Simulation summary

[HISS] CaOCl, neutral Cl vacancy in a sheet, 24-atom simulation cell (remark: doubtful): electron affinity = 4.17 eV
[rev-vdW-DF2] γ′-gallium selenide, two-dimensional crystal, 2 monolayers: electron affinity = 4.41 eV; vs experiment: GaSe (phase not stated): electron affinity 3.35 eV
[HSE06 hybrid DFT] monoclinic magnesium tin telluride (MgSn5Te6) in C2/m, #12, (0 1 0) face, 19.8 Å thick film: electron affinity = 4.10 eV
[r²SCAN+D3(BJ)-ATM] hexagonal yttrium lutetium scandium oxide (Y2LuScO6) in P-6m2, #187, (11-20) face, 7.2 Å thick film: electron affinity = 1.50 eV
[r2SCAN meta-GGA] monoclinic AsP3 in Pm, #6, two-dimensional crystal, 2 monolayers (remark: doubtful): electron affinity = 4.10 eV
[r2SCAN meta-GGA] triclinic Ba2PN3 (0 0 1) surface in P-1, #2, 12.5 Å thick film: electron affinity = 1.08 eV
[DFT (PBEsol)] YAgS2 in C2, (100) surface, 6.6 Å film: electron affinity = 3.62 eV
[HSEsol] Ti2Se3 in R-3c, (10-11) surface, 5.2 Å film: electron affinity = 4.49 eV
[DFT-LDA] potassium sodium vanadium selenide (KNa2VSe4), slab model of the (100) surface, ca. 11 Å thick, in the ordered crystal's own setting: electron affinity = 4.70 eV
[DFT (PBEsol)] cubic lithium calcium cobalt hydride (LiCaCoH6) in F-43m, #216, (1 1 0) face, 7.1 Å thick film: electron affinity = 3.02 eV
[HSE06 hybrid DFT] hexagonal cesium auride oxide (10-10) surface in P6_3/mmc, #194, 13.4 Å thick film: electron affinity = 1.12 eV
[HSE06 hybrid DFT] silver tin selenide (Ag2SnSe3), slab model of the (010) surface, approximately 13 Å thick, {110} in cubic notation (remark: doubtful): electron affinity = 5.04 eV
[r²SCAN+D3(BJ)] trigonal AsP in P3m1, #156, two-dimensional crystal, 2 monolayers (remark: doubtful): electron affinity = 4.73 eV
[DFT-LDA] orthorhombic dicopper tin trisulfide (1 0 0) surface in Cmc2_1, #36, 11.4 Å thick film: electron affinity = 4.89 eV
[DFT-LDA] Cd3Zn3S4Se2 in C2, (100) surface, 18.1 Å film: electron affinity = 4.59 eV
[LAK] orthorhombic GaCdNO (1 1 0) surface in Pca2_1, #29, 8.9 Å thick film: electron affinity = 4.39 eV
[DFT (PBEsol)] MgZn2Se2Te in Cm, (010) surface, 8.3 Å film: electron affinity = 3.60 eV
[HSE06 hybrid DFT] monoclinic BiTeS (0 0 1) surface in C2/m, #12, 5.6 Å thick film: electron affinity = 3.22 eV
[HSE06 hybrid DFT] cubic francium potassium arsenide (FrK2As) in Fm-3m, #225, (1 1 0) face, 8.8 Å thick film: electron affinity = 2.35 eV
[r2SCAN meta-GGA] rhombohedral barium osmium fluoride (BaOsF6) in R-3m, #166, (11-20) face, 3.8 Å thick film: electron affinity = 4.58 eV
[rev-vdW-DF2] rhombohedral HfSeHBr in R3m, #160, two-dimensional crystal, thickness 1 layer (remark: doubtful): electron affinity = 4.14 eV
[HSE06+D3] rhombohedral Sn2HfS3Se3 in R3, #146, two-dimensional crystal, 2 monolayers (remark: doubtful): electron affinity = 5.42 eV
[r2SCAN meta-GGA] monoclinic strontium tin oxide (Sr2Sn3O8) in C2/m, #12, (1 1 0) face, 11.1 Å thick film: electron affinity = 3.11 eV
[r²SCAN+D3(BJ)] monoclinic Pt2HfSe3Te3 in Cm, #8, two-dimensional crystal, thickness 1 layer (remark: doubtful): electron affinity = 4.49 eV
[HSE06 hybrid DFT] orthorhombic Hg2CdS2Se (0 1 0) surface in Cmc2_1, #36, 7.3 Å thick film: electron affinity = 4.37 eV
[rVV10] monoclinic SbSeO in C2, #5, two-dimensional crystal, 3 monolayers: electron affinity = 3.98 eV
[r2SCAN meta-GGA] Cs2PbF6 in P-3m1, (10-10) surface, 11.1 Å film: electron affinity = 3.26 eV
[DFT (PBEsol)] tetragonal Ga4InP2As3 (1 0 0) surface in I-4m2, #119, 8.0 Å thick film: electron affinity = 4.08 eV
[vdW-DF2] trigonal InSiTe3 in P-31m, #162, two-dimensional crystal, 2 monolayers: electron affinity = 5.32 eV
[MS0] tetragonal gallium aluminum antimonide (GaAlSb2) in I-42d, #122, (1 1 0) face, 17.4 Å thick film: electron affinity = 4.00 eV
[HLE17] monoclinic strontium silver bismuth selenide (SrAgBiSe3) in P2_1/m, #11, (0 1 0) face, 6.3 Å thick film: electron affinity = 4.61 eV
[SG4] rhombohedral Po2Bi2S in R-3m, #166, two-dimensional crystal, thickness 1 layer: electron affinity = 4.17 eV